Formula & Symmetry & System & Theory & Remark & Result & observed \\
\hline
wurtzite ZnO & P63mc & Sn on Zn's site, charge +2 & DFT-PBEsol & - & d_Sn–O (3 nearest O) 1.98 angstrom; Sn–O stretching force constant for the 3 nearest O neighbors 14.6 eV/Å²; Sn–O distance (4th nearest O atom) 2.00 angstrom; Sn–O stretching force constant for the 4th nearest O atom 13.5 eV/Å² & - \\
gaseous AlMeCl2 & - & name: dichloro(methyl)aluminium & ωB97X-D3(BJ) & - & ZPVE 1.062 eV; highest harmonic frequency ω_max 3157 1/cm & - \\
Mo(110)-(2×1) with 0.5 ML of O in threefold hollow sites & - & Al atom (in C4H10AlO; bonded to O and C, and to 2 O of the surface) of reacted AlMe2(OiPr) (split into C4H10AlO (on Mo and O) and CH3 (on Mo)), adsorbed at a surface density of 0.89 × 10¹⁴ per cm² & PBEsol ΔSCF on r²SCAN+rVV10 geometries & its lab check passed, but had no case like this; its calibration, in a metal, may not carry over; other products may be lower & Al 2p3/2 binding energy (referenced to the Fermi level, calibrated to one measured line) 73.97 eV & - \\
amorphous indium gallium oxide with an atomic In:Ga ratio of 3:1 & - & In atom (with a share of the trapped electrons; neighbours O at 2.06, 2.16, 2.27 and 2.47 Å; nearest metal In at 2.80 Å; 3.88 Å from the defect) at interstitial H (charge -1; as a hydroxyl; nearest metals In at 2.7 Å, In at 2.7 Å, In at 2.7 Å, In at 2.8 Å and In at 2.9 Å) & HSE06 ΔSCF on r²SCAN geometries & not checked against measurements; a learned potential made the glass; it may ionize in a larger cell; metals trap two of the electrons, and in HSE06 such forms are almost never as stable as charge +1; without the cell's charged background, about 0.2 eV higher per unit of positive charge & ΔEB(In 3d) with respect to the pristine-film In average -0.95 eV & - \\
rutile (TiO2) & - & Pd(Ti) & DD-RSH-CAM & a charge may not be stable & ZPL of the conduction-band-to-defect transition (initial charge state 0) 2.06 eV; Franck-Condon shift dFC for capture of an electron by a center of charge 0 1.15 eV; mean energy of the phonons coupled to electron capture by a center of charge 0 81 meV; Huang–Rhys factor S (lower bound, electron capture, q = 0) 14.2; classical CC-diagram barrier to nonradiative electron trapping by a defect of charge 0 0.18 eV; emission maximum assuming radiative electron capture by a center of charge 0 0.91 eV & - \\
H_fcc/Ru(0001) at θ_H = 1 & - & C atom (in C6H16N, which has no bond to the surface; bonded to 2 H, N and C; one of 3 alike) of reacted NEt3 (turned into C6H16N (with H from the slab, with no bond to the surface)), adsorbed at a surface density of 0.99 × 10¹⁴ per cm² & r²SCAN on r²SCAN+rVV10 geometries & other products may be lower & ground-state Bader charge of C 0.31 e & - \\
the gas-phase abstraction SiH(CH3)3 + O → SiH(CH2)(CH3)2 + OH & - & - & transition-state theory with Eckart tunneling on PW6B95-D3(BJ)//ωB97X-D3(BJ) & - & log10 of the bimolecular rate constant in cm³/(molecule·s) at 100 °C (high-pressure limit) -12.7; log10 of the bimolecular rate constant in cm³/(molecule·s) at 200 °C (high-pressure limit) -12.5; log10 of the bimolecular rate constant in cm³/(molecule·s) at 300 °C (high-pressure limit) -12.3; log10 of the bimolecular rate constant in cm³/(molecule·s) at 400 °C (high-pressure limit) -12.2 & - \\
otherwise H-terminated Si(110) & - & reaction Cl* + H* → HCl(g) (recombinative desorption) at two bonded surface atoms (Si-Cl and Si-H), 1.25 nm² slab cell & rev-vdW-DF2//r²SCAN+rVV10 & r2SCAN+rVV10 missed its lab check on barriers & activation barrier 2.58 eV; reverse activation energy from the adsorbed products 0.01 eV; energetic span of the reaction path, desorption included (largest rise from any state to a later one) 2.85 eV & - \\
the reaction TiCpCl3* → Ti(cyclo[CCHCHCHCH])Cl3* + H* on Al-terminated Al3Ti(110) & - & - & optB88-vdW//rev-vdW-DF2 & this method puts whole depositions too far uphill & reaction energy with each species adsorbed separately -0.38 eV & - \\
beta-Ga2O3 & C2/m & Si(i) & DD-RSH-CAM & a lower state may be missing; the host's gap may be too wide; this method missed its lab check & (4+/2+) level relative to the valence band maximum 4.61 eV; (4+/2+) level's depth below the conduction band minimum 1.13 eV; (2+/0) level relative to the valence band maximum 5.60 eV; (2+/0) level's depth below the conduction band minimum 0.14 eV & - \\
In_2 cluster adsorbed on Cu(100) & - & lowest-energy flat-lying configuration & r²SCAN+rVV10 & - & shortest In-In distance in the cluster 3.52 angstrom; d_min to surface Cu 2.67 angstrom; cluster charge by Bader (QTAIM) partitioning 0.56 e; Hirshfeld net spin population N↑ − N↓ of the cluster 0.0 μB; adhesion energy of the cluster to the support, without cluster relaxation energy (positive = attractive) 5.07 eV & - \\
gaseous GaF2(NH2) & - & name: amidodifluorogallium & ωB97X-D3(BJ) & - & stockholder (Hirshfeld) charge on Ga 0.72 e; Hirshfeld atomic charge of each F -0.30 e; sum of Hirshfeld atomic charges in the amido ligand -0.11 e & - \\
reaction WO2Cl2(g) + e⁻ → WO2Cl⁺(g) + Cl(g) + 2e⁻ & - & - & CCSD(T)//ωB97X-D3(BJ) & not checked against measurements; some of this molecule's thresholds have a large triples correction & minimum energy thermochemically required for the reaction at 0 K 13.99 eV & - \\
gaseous (3-aminopropyl)triethoxysilane (APTES) & - & O atom (bonded to C and Si; one of 3 alike), single molecule in vacuum & r²SCAN ΔSCF on r²SCAN+rVV10 geometries & - & O 1s photoelectron peak position on a vacuum-referenced binding-energy scale calibrated with one experimental line 537.31 eV; O 1s core-level shift with respect to O bound to 2 H atoms in gaseous H2O -2.59 eV; initial-state part of BE(O 1s) − BE(1s of O bonded to 2 H in H2O gas) -0.62 eV; electronic relaxation part of the oxygen 1s XPS shift, referenced to O attached to 2 H in H2O vapour -1.97 eV & - \\
conversion of Sc(OH)2(NHSc(OH)2(H2O))(H2O) into Sc(OH)2(NH2)(H2O) and ScCl(OH)2(H2O) by reaction with HCl in water & - & 1 M undissociated species in pure water, implicit solvent only & r²SCAN-D4/SMD//B3LYP-D4 & checked against only a few measurements & free energy of reaction ΔGr (T = 25 °C) -116.6 kJ/mol & - \\
Cl atom elimination from RuF3Cl upon gas-phase electron capture to leave the RuF3⁻ anion & - & - & ωB97M-V//ωB97X-D3(BJ) & not checked against measurements; a ground state's spin is unsure & minimum energy thermochemically required for the reaction at 0 K -0.78 eV & - \\
Rh(CH2CHCH2)(CO)* decomposition to Rh(CO)* + CH2CHCH2* on an Si-terminated MnP-type RhSi(011) slab with axes labelled so that b < a < c & - & - & optB88-vdW//rev-vdW-DF2 & this method puts whole depositions too far uphill & reaction energy with each species adsorbed separately 0.31 eV & - \\
amorphous mixed oxide of indium, gallium and zinc in the atomic proportions 1:3:6 & - & H atom (neighbours Zn at 1.64 Å (which has 3 O), Zn at 1.68 Å (3 O); nearest O at 2.85 and 2.92 Å) at an O vacancy holding two H (charge +1; as two H on metals; the missing O was bonded to 4 Zn; nearest metals Zn at 1.8 Å, Zn at 2.1 Å, Zn at 2.5 Å, Zn at 2.8 Å and Ga at 3.4 Å) & LAK on r²SCAN geometries & a learned potential made the glass; the structure isn't a minimum in HSE06; this form is never the stable one in HSE06 & s-like net spin within the atom's PAW radius 0.001 electrons & - \\
the gas-phase dissociative ionization e⁻ + BH(NHMe)2 → B(NHMe)2 + H⁺ + 2 e⁻ & - & - & B2GP-PLYP-D3(BJ)//ωB97X-D3(BJ) & not checked against measurements & minimum energy thermochemically required for the reaction at 0 K 18.09 eV & - \\
the reaction HCl* + O* → OH* + Cl* on Al-terminated Al3Ta(110) & - & - & harmonic transition-state theory on optB88-vdW//rev-vdW-DF2 & the same calculation in rev-vdW-DF2 missed its lab check on barriers; no saddle, as the path falls straight to the products & log10 of the forward rate coefficient in s⁻¹ per surface site at 200 °C, for unit coverages of the reactants 13.0; log10 of the forward rate coefficient in s⁻¹ per surface site at 300 °C, for unit coverages of the reactants 12.9; log10 of the forward rate coefficient in s⁻¹ per surface site at 400 °C, for unit coverages of the reactants 12.7; lg(k_rev/s⁻¹) at 300 °C, site-normalised, unit coverages 4.3 & - \\
amorphous indium gallium oxide with an atomic In:Ga ratio of 1:1 & - & O atom (bonded to 2 Ga; 3.32 Å from the defect) at an O vacancy holding one H (charge -1; as H on metal; the missing O was bonded to 3 In; nearest metals In at 1.6 Å, In at 2.1 Å, Ga at 3.1 Å, In at 3.5 Å and In at 3.6 Å) & LAK on r²SCAN geometries & such values missed their lab check; a learned potential made the glass; it may ionize in a larger cell; metals trap two of the electrons, and in HSE06 such forms are almost never as stable as charge +1 & nuclear quadrupole coupling constant C_Q of ¹⁷O 4.84 MHz & - \\
CH3NCH2 on the mixed nickel/silicon-terminated NiSi (111) surface & - & - & RPBE//rev-vdW-DF2 & the same calculation in rev-vdW-DF2 missed its lab check & E_ads (negative if bound) -1.48 eV; ΔEf (vs. CH4(g), NH3(g), H2(g)) 1.84 eV & - \\
intermediate formed during F⁻-induced Si–O scission of the SiO2 model cluster Si(OH)F2-OSiH3 in water & - & no further explicit waters, etchant at 1 mol/L, associative path; at this point: adduct & ωB97M-V/SMD//B3LYP-D4 & - & Wiberg bond index (WBI) for the Si-O bond to the departing group 0.67; IAO partial charge of the central Si 2.00 e; partial charge on the leaving oxygen from intrinsic atomic orbital analysis -1.03 e & - \\
V3B4 & Immm & - & RPBE//rev-vdW-DF2 & not checked against measurements & E_form -0.81 eV per atom & formation enthalpy -486.6 kJ/mol (298 K) \\
amorphous Al2O3 with 7.2 OH per nm² & - & H2 adsorbed on a full inhibitor layer of (diethylamino)trimethylsilane (bound by SiMe3(NEt2) + H* → SiC3H9* + C4H11N; 2.7 per nm²), 1.11 nm² cell & transition-state theory on ωB97M-V//r²SCAN+rVV10 & r2SCAN+rVV10 missed its lab check on layers' densities and losses; one patch of a glass that a learned potential made; the slab has a lower form & log10 of the first-order rate constant for molecular desorption in s⁻¹ at 250 °C 13.0; log10 of the first-order rate constant for molecular desorption in s⁻¹ at 350 °C 12.9; log10 of the first-order rate constant for molecular desorption in s⁻¹ at 450 °C 12.9 & - \\
SiCl3OC(CH3)(CHC(CH3)(O))(ad) on the (011) face of IrSi ending in a layer of Si (b axis shortest, c axis longest) & - & - & detailed balance with unit sticking on r²SCAN+rVV10//rev-vdW-DF2 & the same calculation in rev-vdW-DF2 missed its lab check on binding energies; a lower, chelated state may have been missed & lg(k_des/s⁻¹) at T = 200 °C -7.2; lg(k_des/s⁻¹) at T = 300 °C -2.6; lg(k_des/s⁻¹) at T = 400 °C 0.6 & - \\
amorphous indium zinc oxide with an atomic In:Zn ratio of 1:5 & - & Zn atom (bonded to 4 O at 1.93 to 2.05 Å), defect-free quenched configuration #1 & HSE06 on r²SCAN geometries & such values missed their lab check; a learned potential made the glass & ⁶⁷Zn NQCC (C_Q) 19.9 MHz & - \\
Rh(C2H4)2* → Rh(C2H4)* + C2H4* on Rh(111) & - & - & rev-vdW-DF2 & this method puts whole depositions too far uphill & reaction energy with each species adsorbed separately -0.11 eV & - \\
InSb & F-43m & In-site Mn at the (111) ISF, charge state -1 & DFT-r2SCAN & - & magnetic moment of the manganese atom on the lattice site closest to the fault 4.49 μB; local magnetic moment on Mn in the bulk-like region away from the fault 4.48 μB & - \\
gaseous CH3N(CH3)CCH & - & 10 Pa in N2 diluent (100 Pa) & unimolecular rate theory on r²SCAN-D4//PBE0-D3(BJ) & the same calculation in ωB97M-V missed its lab check on main-group rates; faster routes may be missing & log10 of the upper limit to the total single-step unimolecular decomposition rate in s⁻¹ at 100 °C -13.4; log10 of the upper limit to the total single-step unimolecular decomposition rate in s⁻¹ at 200 °C -6.7; log10 of the upper limit to the total single-step unimolecular decomposition rate in s⁻¹ at 300 °C -2.6; log10 of the upper limit to the total single-step unimolecular decomposition rate in s⁻¹ at 400 °C 0.0; lower bound on the temperature at which the total one-step unimolecular decomposition rate reaches 0.01 s⁻¹ 320 °C & - \\
4H-SiC & - & In(C), 4H structure, defect on C_h with net charge +1 and 2 unpaired electrons, carrier scattering not included, 1e20 defects per cm³ & r²SCAN + T-matrix and Boltzmann transport & this method missed its lab check on dopants that give free carriers; the defect's scattering is probably a little low; leaves out scattering by the defect's spin or reorientation & κL (⊥ c, 300 K) 122 W/m-K; c-axis lattice thermal conductivity κL at room temperature 113 W/m-K & - \\
gaseous CH3C≡CH & - & name: propyne & binary-encounter-Bethe (BEB) theory on Hartree-Fock orbitals with an ωB97M-V threshold & not checked against measurements & Maxwellian-averaged ionization rate coefficient at an electron temperature of 2 eV 2e-16 m³/s; Maxwellian-averaged ionization rate coefficient at an electron temperature of 3 eV 1.6e-15 m³/s; Maxwellian-averaged ionization rate coefficient at an electron temperature of 5 eV 9.8e-15 m³/s; Maxwellian-averaged ionization rate coefficient at an electron temperature of 10 eV 4.9e-14 m³/s & - \\